{"compound": "gas-phase reaction MoO2Br2 + Si(NH2)4 → MoO2(NH2)Br + SiBr(NH2)3", "system": "second reactant: a molecular model of an amino group; surface modeled: silicon nitride", "method": "ωB97X-D3(BJ)", "Mo-N distance (new bond, first product) [Å]": 1.91, "MBO(Mo–N) for the new bond in the first product": 1.11, "Hirshfeld charge of Mo in the first product [e]": 0.88, "length of the new silicon–bromine bond in the second reaction product [Å]": 2.24, "Mayer's bond order for the new silicon-bromine bond in the second-listed product": 1.05, "charge on the silicon centre in the second product by Hirshfeld partitioning [e]": 0.43}
{"compound": "third transition state in the aqueous cleavage of the Mo-N bond of MoO2(OH)-NHMoO2OH (a cluster model of the oxidised surface of a nitride of Mo) by HO2⁻ (keeping its O-O bond)", "system": "3 further explicit waters, etchant at 1 mol/L, a path on which the metal first binds the new group; at this point: Mo-N breaks", "method": "B3LYP-D4/C-PCM", "internuclear distance of the scissile Mo–N bond to the leaving group [Å]": 3.295, "abs(ν_imag) [cm^-1]": 59}